Calculated properties

[r2SCAN] Nb2N3 (space group Pnma), dilute Zr solute: ΔH_sol(Zr) = -4.04 eV, Zr solution enthalpy at saturation = 0.06 eV, ΔV_rel(Zr) = 2.9 Å3
[r2SCAN] γ-Nb₄N₃, isolated Zr solute atom: ΔH_sol(Zr) = -1.62 eV, Zr solution enthalpy at saturation = 0.09 eV, ΔV_rel(Zr) = 3.0 Å3
[r2SCAN] monoclinic Nb6C5 (space group C2/m), dilute Zr solute: ΔH_sol(Zr) = -1.99 eV, Zr solution enthalpy at saturation = -0.07 eV, ΔV_rel(Zr) = 3.0 Å3
[r2SCAN] Ta3AlC2 (space group P63/mmc), dilute Zr solute: ΔH_sol(Zr) = -1.48 eV, Zr solution enthalpy at saturation = 0.11 eV, ΔV_rel(Zr) = 3.2 Å3
[r2SCAN] Ti₄ZnN₃ (space group P6₃/mmc), isolated Zr solute atom: ΔH_sol(Zr) = -0.98 eV, Zr solution enthalpy at saturation = 0.66 eV, ΔV_rel(Zr) = 3.2 Å3
[r2SCAN] C40 tantalum disilicide, isolated Zr solute atom: ΔH_sol(Zr) = -1.46 eV, Zr solution enthalpy at saturation = 0.52 eV, ΔV_rel(Zr) = 5.5 Å3
[r2SCAN] Nb3AlC2 (space group P63/mmc), dilute Zr solute: ΔH_sol(Zr) = -0.99 eV, Zr solution enthalpy at saturation = 0.11 eV, ΔV_rel(Zr) = 3.8 Å3
[r2SCAN] Hf4BN3 (space group Pm-3m), dilute Zr solute: ΔH_sol(Zr) = -0.54 eV, Zr solution enthalpy at saturation = 0.01 eV, ΔV_rel(Zr) = 1.1 Å3
[r2SCAN] Sc3Si5 (space group P-62m), dilute Zr solute: ΔH_sol(Zr) = -1.67 eV, Zr solution enthalpy at saturation = 0.30 eV, ΔV_rel(Zr) = -1.1 Å3